Simulation summary

t-Hf0.5Zr0.5O2:Ca (P42/nmc) with 6.25% Ca on the cation sublattice and 3.12% charge-compensating V_O on the O sublattice, clamped to the polar phase's (001) plane at +2% biaxial strain, in its own lowest orientation, one quasi-random Hf15Zr15Ca2O62 cell by r²SCAN+rVV10 (remark: the tetragonal cell is distorted, and is tetragonal only on average) => mean Ca bond length 2.373 angstrom